Relaxed structures from a DFT study of Mn on Si's site at the 90° Shockley partial in Si (Fd-3m)

They can include metastable forms and reference structures, such as a clean host or a free molecule. Learned potentials proposed many of the starting structures, and made any amorphous part.

The defect in the dipole's cell (MnSi575, net moment 3 μB), relaxed in r2SCAN:
576
Lattice="18.8433 -18.9121 -0.0004 21.0148 18.9121 -0.0003 0 0 15.3992" pbc="T T T"
Si 23.086 -12.99 0.046
Si 18.677 -12.2 0.044
Si 25.257 -12.156 0.036
Si 11.934 -9.85 0.036
Si 18.641 -9.841 -0.002
Si 14.173 -9.048 0.002
Si 9.704 -5.791 0.048
Si 30.709 5.841 0.017
Si 28.488 9.857 0.032
Si 15.169 12.17 0.037
Si 21.753 12.212 0.041
Si 17.343 13 0.045
Si 21.015 -16.151 0.109
Si 16.58 -15.348 0.103
Si 16.463 -12.989 0.054
Si 7.472 -6.655 0.053
Si 9.695 -3.373 0.069
Si 31.775 -2.882 0.134
Si 5.067 -2.748 0.113
Si 35.392 2.756 0.131
Si 8.648 2.897 0.129
Si 4.346 3.569 0.105
Si 32.954 6.655 0.056
Si 23.968 12.999 0.05
Si 17.248 15.351 0.105
Si 23.871 15.359 0.098
Si 19.424 16.16 0.109
Si 37.957 -0.395 0.203
Si 2.485 0.403 0.202
Mn 30.661 3.324 0.16
Si 4.741 -0.392 0.266
Si 35.704 0.399 0.275
Si 9.09 0.619 0.534
Si 31.342 -0.603 0.556
Si 29.057 -0.599 1.408
Si 11.359 0.628 1.422
Si 15.741 -0.396 1.686
Si 22.408 -0.385 1.747
Si 18.003 0.395 1.747
Si 24.668 0.406 1.683
Si 26.37 -5.92 1.838
Si 26.431 -3.581 1.795
Si 13.147 -3.474 1.823
Si 19.897 -3.54 1.822
Si 28.644 -2.885 1.775
Si 15.447 -2.742 1.815
Si 22.132 -2.734 1.81
Si 18.278 2.745 1.81
Si 24.943 2.754 1.816
Si 11.775 2.91 1.782
Si 27.237 3.479 1.798
Si 13.989 3.597 1.798
Si 20.512 3.551 1.821
Si 14.052 5.936 1.839
Si 15.299 -9.837 1.932
Si 21.949 -9.842 1.917
Si 28.52 -9.796 1.861
Si 17.53 -9.052 1.918
Si 24.144 -9.035 1.904
Si 30.738 -6.785 1.857
Si 17.56 -6.69 1.874
Si 24.165 -6.691 1.861
Si 13.084 -5.856 1.879
Si 19.792 -5.899 1.863
Si 20.625 5.911 1.862
Si 27.325 5.858 1.869
Si 16.257 6.705 1.861
Si 22.858 6.702 1.871
Si 9.686 6.8 1.857
Si 16.28 9.049 1.905
Si 22.894 9.065 1.916
Si 11.903 9.811 1.861
Si 25.126 9.848 1.928
Si 18.476 9.855 1.915
Si 17.712 -16.142 2.04
Si 19.905 -15.348 2.027
Si 13.103 -13.02 1.991
Si 19.791 -12.992 1.975
Si 15.326 -12.207 1.973
Si 21.988 -12.196 1.965
Si 10.813 -9.032 1.96
Si 10.826 -6.624 1.961
Si 32.917 -5.981 1.967
Si 6.316 -5.887 1.984
Si 32.861 -3.65 2.043
Si 6.244 -3.514 2.024
Si 34.997 -2.773 2.044
Si 8.466 -2.65 2.031
Si 32.104 2.621 2.042
Si 5.441 2.769 2.041
Si 7.569 3.662 2.041
Si 7.508 5.993 1.967
Si 29.588 6.622 1.951
Si 29.605 9.035 1.957
Si 18.441 12.209 1.965
Si 25.104 12.219 1.969
Si 20.639 13.003 1.973
Si 20.537 15.358 2.026
Si 22.733 16.152 2.031
Si 1.416 -0.4 2.121
Si 39.025 0.409 2.123
Si 34.266 3.523 2.073
Si 34.649 -0.431 2.224
Si 5.807 0.421 2.215
Si 8.087 -0.312 2.393
Si 32.384 0.296 2.42
Si 12.372 -0.305 3.417
Si 28.05 0.321 3.406
Si 25.754 -0.391 3.581
Si 14.665 0.406 3.586
Si 29.647 -3.741 3.726
Si 16.55 -3.539 3.747
Si 23.203 -3.526 3.738
Si 18.811 -2.75 3.743
Si 25.425 -2.735 3.712
Si 12.023 -2.647 3.74
Si 19.078 -0.399 3.679
Si 21.333 0.409 3.678
Si 14.993 2.75 3.715
Si 28.404 2.664 3.704
Si 21.594 2.761 3.745
Si 17.214 3.54 3.739
Si 23.851 3.549 3.747
Si 10.772 3.759 3.732
Si 18.643 -9.838 3.849
Si 25.227 -9.822 3.834
Si 20.857 -9.045 3.837
Si 27.423 -9.046 3.788
Si 14.198 -6.668 3.809
Si 20.886 -6.687 3.793
Si 27.425 -6.726 3.767
Si 29.643 -6.047 3.768
Si 16.452 -5.902 3.794
Si 23.1 -5.883 3.781
Si 17.32 5.897 3.781
Si 23.965 5.911 3.79
Si 10.779 6.064 3.77
Si 12.997 6.742 3.768
Si 19.535 6.701 3.792
Si 26.221 6.675 3.801
Si 13 9.062 3.789
Si 19.569 9.059 3.836
Si 26.251 9.056 3.847
Si 15.197 9.837 3.835
Si 21.784 9.852 3.846
Si 16.466 -12.985 3.906
Si 23.086 -12.99 3.896
Si 18.679 -12.197 3.894
Si 25.257 -12.156 3.886
Si 11.932 -9.852 3.885
Si 14.17 -9.049 3.851
Si 7.474 -6.657 3.903
Si 9.704 -5.79 3.898
Si 9.695 -3.373 3.919
Si 30.752 3.372 3.874
Si 30.725 5.788 3.882
Si 32.954 6.662 3.903
Si 28.491 9.856 3.883
Si 15.169 12.17 3.887
Si 21.753 12.212 3.892
Si 17.343 12.999 3.898
Si 23.968 12.999 3.901
Si 23.871 15.358 3.948
Si 21.015 -16.151 3.962
Si 16.599 -15.343 3.97
Si 31.777 -2.893 3.982
Si 5.067 -2.748 3.963
Si 35.42 2.759 3.998
Si 8.647 2.897 3.978
Si 4.346 3.569 3.956
Si 17.248 15.349 3.961
Si 19.423 16.16 3.96
Si 4.741 -0.392 4.117
Si 37.959 -0.396 4.057
Si 2.485 0.403 4.053
Si 35.707 0.399 4.125
Si 31.341 -0.617 4.396
Si 9.09 0.619 4.383
Si 29.063 -0.612 5.265
Si 11.359 0.628 5.272
Si 15.741 -0.396 5.536
Si 24.678 0.408 5.531
Si 26.432 -3.582 5.646
Si 28.647 -2.894 5.628
Si 22.414 -0.384 5.595
Si 18.002 0.396 5.597
Si 11.774 2.91 5.631
Si 13.986 3.598 5.647
Si 28.52 -9.795 5.711
Si 30.737 -6.783 5.706
Si 17.56 -6.69 5.724
Si 24.166 -6.69 5.711
Si 13.084 -5.855 5.729
Si 19.793 -5.898 5.713
Si 26.371 -5.92 5.688
Si 13.147 -3.474 5.672
Si 19.9 -3.539 5.671
Si 15.447 -2.741 5.665
Si 22.136 -2.733 5.659
Si 18.277 2.745 5.661
Si 24.975 2.753 5.654
Si 27.283 3.482 5.65
Si 20.511 3.552 5.672
Si 14.05 5.937 5.688
Si 20.626 5.911 5.712
Si 27.339 5.862 5.719
Si 16.255 6.706 5.711
Si 22.86 6.702 5.72
Si 9.687 6.8 5.707
Si 11.903 9.813 5.711
Si 13.095 -13.018 5.836
Si 19.792 -12.991 5.826
Si 15.322 -12.209 5.823
Si 21.988 -12.195 5.815
Si 15.296 -9.838 5.782
Si 21.95 -9.841 5.767
Si 17.528 -9.053 5.768
Si 10.814 -9.028 5.81
Si 24.145 -9.034 5.754
Si 10.827 -6.623 5.811
Si 32.917 -5.981 5.818
Si 6.317 -5.887 5.834
Si 7.509 5.994 5.817
Si 29.6 6.62 5.798
Si 16.279 9.05 5.755
Si 29.611 9.028 5.805
Si 22.895 9.065 5.765
Si 25.128 9.848 5.777
Si 18.475 9.855 5.766
Si 18.441 12.208 5.816
Si 25.105 12.218 5.819
Si 20.638 13.004 5.824
Si 17.72 -16.141 5.899
Si 19.911 -15.346 5.885
Si 32.858 -3.649 5.897
Si 6.245 -3.515 5.874
Si 34.987 -2.759 5.892
Si 8.466 -2.65 5.881
Si 31.965 2.659 5.877
Si 5.443 2.769 5.891
Si 34.19 3.522 5.88
Si 7.57 3.662 5.891
Si 20.536 15.359 5.877
Si 22.733 16.152 5.882
Si 1.417 -0.4 5.973
Si 39.026 0.41 5.975
Si 34.626 -0.411 6.068
Si 5.808 0.422 6.065
Si 8.087 -0.312 6.243
Si 32.345 0.325 6.251
Si 12.371 -0.305 7.266
Si 28.05 0.318 7.262
Si 25.754 -0.392 7.432
Si 14.664 0.406 7.435
Si 19.08 -0.398 7.527
Si 21.336 0.41 7.525
Si 27.424 -9.045 7.638
Si 20.886 -6.688 7.643
Si 27.426 -6.725 7.617
Si 29.645 -6.046 7.62
Si 16.452 -5.901 7.643
Si 23.1 -5.883 7.631
Si 29.65 -3.74 7.581
Si 16.551 -3.538 7.596
Si 23.203 -3.527 7.587
Si 18.812 -2.75 7.592
Si 25.426 -2.736 7.563
Si 12.023 -2.647 7.589
Si 14.989 2.75 7.563
Si 28.397 2.66 7.579
Si 21.606 2.761 7.587
Si 17.208 3.541 7.585
Si 23.871 3.548 7.587
Si 10.773 3.759 7.583
Si 17.319 5.898 7.63
Si 23.969 5.911 7.638
Si 10.779 6.064 7.62
Si 12.997 6.743 7.618
Si 19.533 6.702 7.64
Si 13 9.064 7.639
Si 23.087 -12.989 7.746
Si 18.674 -12.201 7.744
Si 25.259 -12.155 7.736
Si 11.93 -9.851 7.734
Si 18.64 -9.84 7.698
Si 25.228 -9.821 7.684
Si 14.169 -9.049 7.702
Si 20.855 -9.046 7.686
Si 14.198 -6.668 7.658
Si 9.705 -5.79 7.748
Si 30.718 5.795 7.743
Si 26.225 6.675 7.65
Si 19.568 9.06 7.685
Si 26.254 9.056 7.696
Si 15.197 9.838 7.685
Si 21.782 9.854 7.694
Si 28.494 9.854 7.729
Si 15.168 12.172 7.739
Si 21.752 12.213 7.741
Si 17.341 13.004 7.746
Si 23.968 13 7.749
Si 21.022 -16.151 7.813
Si 16.558 -15.348 7.805
Si 16.459 -12.988 7.754
Si 7.475 -6.658 7.751
Si 9.695 -3.373 7.769
Si 31.776 -2.88 7.833
Si 5.067 -2.748 7.812
Si 35.358 2.758 7.825
Si 8.648 2.897 7.829
Si 30.729 3.381 7.775
Si 4.351 3.57 7.808
Si 32.95 6.662 7.755
Si 17.241 15.356 7.808
Si 23.871 15.359 7.798
Si 19.418 16.163 7.809
Si 37.947 -0.392 7.904
Si 2.487 0.404 7.903
Si 4.742 -0.392 7.967
Si 35.688 0.403 7.973
Si 31.336 -0.601 8.244
Si 9.09 0.619 8.233
Si 29.061 -0.612 9.121
Si 11.36 0.628 9.122
Si 15.74 -0.396 9.384
Si 22.412 -0.384 9.444
Si 18.001 0.395 9.444
Si 24.675 0.407 9.382
Si 26.371 -5.92 9.538
Si 26.432 -3.582 9.497
Si 13.147 -3.474 9.521
Si 19.899 -3.54 9.52
Si 28.647 -2.894 9.48
Si 15.447 -2.741 9.514
Si 22.135 -2.733 9.508
Si 18.273 2.745 9.503
Si 24.967 2.753 9.508
Si 11.775 2.911 9.482
Si 27.272 3.483 9.515
Si 13.987 3.598 9.498
Si 20.505 3.552 9.508
Si 14.051 5.937 9.538
Si 15.295 -9.838 9.631
Si 21.949 -9.842 9.616
Si 28.521 -9.794 9.561
Si 17.527 -9.054 9.618
Si 24.145 -9.034 9.604
Si 30.738 -6.781 9.558
Si 17.559 -6.691 9.573
Si 24.166 -6.69 9.561
Si 13.084 -5.855 9.578
Si 19.792 -5.899 9.562
Si 20.625 5.911 9.558
Si 27.335 5.864 9.574
Si 16.256 6.705 9.561
Si 22.857 6.704 9.564
Si 9.687 6.801 9.557
Si 16.279 9.049 9.605
Si 22.894 9.066 9.612
Si 11.904 9.813 9.562
Si 18.475 9.856 9.615
Si 25.126 9.85 9.623
Si 17.704 -16.141 9.733
Si 19.901 -15.347 9.725
Si 13.092 -13.016 9.688
Si 19.791 -12.992 9.674
Si 15.32 -12.209 9.673
Si 21.987 -12.196 9.664
Si 10.814 -9.028 9.66
Si 10.827 -6.623 9.661
Si 32.916 -5.975 9.669
Si 6.316 -5.885 9.68
Si 32.854 -3.642 9.748
Si 6.245 -3.513 9.722
Si 34.986 -2.755 9.744
Si 8.466 -2.65 9.73
Si 5.446 2.769 9.742
Si 34.181 3.525 9.74
Si 7.572 3.663 9.742
Si 7.51 5.994 9.667
Si 29.594 6.628 9.656
Si 29.608 9.033 9.656
Si 18.44 12.211 9.664
Si 25.105 12.22 9.667
Si 20.638 13.005 9.672
Si 20.533 15.36 9.725
Si 22.731 16.153 9.73
Si 1.413 -0.399 9.82
Si 39.019 0.411 9.822
Si 31.955 2.663 9.76
Si 34.62 -0.408 9.923
Si 5.809 0.422 9.915
Si 8.088 -0.312 10.094
Si 32.337 0.326 10.11
Si 12.373 -0.305 11.116
Si 28.044 0.318 11.116
Si 25.749 -0.393 11.284
Si 14.666 0.406 11.285
Si 29.651 -3.736 11.434
Si 16.549 -3.539 11.445
Si 23.201 -3.527 11.437
Si 18.81 -2.751 11.44
Si 25.423 -2.737 11.413
Si 12.024 -2.647 11.439
Si 19.076 -0.4 11.375
Si 21.33 0.409 11.373
Si 14.994 2.75 11.414
Si 28.381 2.661 11.445
Si 21.581 2.761 11.427
Si 17.215 3.54 11.436
Si 23.83 3.553 11.419
Si 10.774 3.759 11.433
Si 18.641 -9.84 11.547
Si 25.228 -9.821 11.534
Si 20.855 -9.046 11.535
Si 27.424 -9.045 11.488
Si 14.197 -6.668 11.508
Si 20.885 -6.688 11.492
Si 27.427 -6.724 11.468
Si 29.646 -6.044 11.471
Si 16.451 -5.902 11.493
Si 23.099 -5.884 11.48
Si 17.321 5.897 11.48
Si 23.959 5.914 11.483
Si 10.779 6.064 11.47
Si 12.998 6.742 11.468
Si 19.535 6.701 11.489
Si 26.214 6.682 11.497
Si 13.001 9.063 11.489
Si 19.569 9.059 11.533
Si 26.248 9.062 11.543
Si 15.197 9.838 11.534
Si 21.784 9.853 11.543
Si 16.462 -12.987 11.603
Si 23.086 -12.99 11.595
Si 18.676 -12.2 11.593
Si 25.258 -12.155 11.585
Si 11.93 -9.851 11.585
Si 14.169 -9.049 11.552
Si 7.472 -6.651 11.599
Si 9.705 -5.79 11.597
Si 9.695 -3.373 11.619
Si 30.714 5.803 11.599
Si 32.949 6.662 11.608
Si 28.486 9.865 11.574
Si 15.168 12.172 11.587
Si 21.753 12.212 11.59
Si 17.341 13.005 11.596
Si 23.968 13 11.598
Si 23.871 15.359 11.646
Si 21.015 -16.151 11.657
Si 16.572 -15.346 11.651
Si 31.777 -2.873 11.688
Si 5.067 -2.748 11.661
Si 35.38 2.758 11.667
Si 8.649 2.897 11.679
Si 30.715 3.391 11.665
Si 4.346 3.569 11.654
Si 17.241 15.358 11.658
Si 19.419 16.162 11.659
Si 4.741 -0.392 11.815
Si 37.949 -0.393 11.754
Si 2.485 0.404 11.75
Si 35.692 0.402 11.823
Si 31.331 -0.591 12.106
Si 9.091 0.619 12.084
Si 29.05 -0.608 12.979
Si 11.36 0.628 12.972
Si 15.741 -0.396 13.235
Si 24.662 0.405 13.229
Si 26.429 -3.583 13.347
Si 28.643 -2.894 13.333
Si 22.404 -0.387 13.292
Si 18.003 0.395 13.295
Si 24.91 2.756 13.333
Si 11.776 2.91 13.332
Si 27.183 3.485 13.335
Si 13.989 3.597 13.347
Si 28.52 -9.795 13.411
Si 30.738 -6.783 13.407
Si 17.559 -6.691 13.423
Si 24.164 -6.692 13.411
Si 13.083 -5.856 13.428
Si 19.792 -5.9 13.412
Si 26.369 -5.922 13.388
Si 13.147 -3.474 13.372
Si 19.896 -3.541 13.37
Si 15.447 -2.742 13.364
Si 22.131 -2.735 13.357
Si 18.278 2.745 13.358
Si 20.512 3.552 13.367
Si 14.052 5.936 13.388
Si 20.625 5.911 13.409
Si 27.315 5.864 13.416
Si 16.257 6.705 13.41
Si 22.857 6.703 13.417
Si 9.686 6.8 13.407
Si 11.903 9.812 13.411
Si 13.1 -13.015 13.537
Si 19.791 -12.992 13.524
Si 15.326 -12.207 13.522
Si 21.987 -12.196 13.514
Si 15.298 -9.837 13.481
Si 21.949 -9.842 13.466
Si 17.529 -9.053 13.467
Si 10.811 -9.032 13.51
Si 24.144 -9.035 13.454
Si 10.826 -6.624 13.511
Si 32.917 -5.978 13.517
Si 6.316 -5.886 13.532
Si 7.509 5.994 13.516
Si 29.573 6.642 13.495
Si 16.28 9.049 13.454
Si 29.598 9.047 13.5
Si 22.894 9.065 13.463
Si 25.126 9.85 13.475
Si 18.476 9.854 13.464
Si 18.442 12.208 13.512
Si 25.104 12.22 13.518
Si 20.639 13.003 13.522
Si 17.71 -16.142 13.583
Si 19.904 -15.347 13.575
Si 32.856 -3.647 13.596
Si 6.244 -3.514 13.573
Si 34.986 -2.757 13.595
Si 8.466 -2.65 13.58
Si 32.013 2.674 13.612
Si 5.442 2.769 13.59
Si 34.218 3.525 13.588
Si 7.569 3.662 13.591
Si 20.536 15.359 13.574
Si 22.733 16.152 13.58
Si 1.416 -0.4 13.669
Si 39.024 0.41 13.67
Si 34.626 -0.407 13.776
Si 5.808 0.421 13.764
Si 8.087 -0.312 13.943
Si 32.347 0.331 13.971
Si 12.372 -0.305 14.966
Si 28.012 0.326 14.959
Si 25.733 -0.405 15.131
Si 14.666 0.405 15.135
Si 19.078 -0.399 15.227
Si 21.333 0.41 15.226
Si 28.287 2.677 15.221
Si 27.423 -9.046 15.338
Si 20.883 -6.69 15.342
Si 27.425 -6.726 15.317
Si 29.644 -6.047 15.32
Si 16.453 -5.902 15.343
Si 23.096 -5.888 15.33
Si 29.649 -3.742 15.282
Si 16.55 -3.538 15.295
Si 23.193 -3.533 15.287
Si 18.811 -2.75 15.292
Si 25.412 -2.744 15.262
Si 12.023 -2.648 15.289
Si 14.994 2.75 15.264
Si 21.594 2.762 15.29
Si 17.215 3.54 15.287
Si 23.851 3.55 15.289
Si 10.773 3.758 15.282
Si 17.321 5.897 15.33
Si 23.961 5.913 15.338
Si 10.779 6.064 15.32
Si 12.998 6.742 15.318
Si 19.535 6.7 15.34
Si 13.001 9.062 15.338
Si 25.227 -9.822 15.384
Si 20.855 -9.048 15.386
Si 14.198 -6.666 15.358
Si 26.215 6.679 15.351
Si 19.569 9.059 15.384
Si 26.248 9.059 15.396
Si 15.198 9.836 15.384
Si 21.784 9.852 15.395
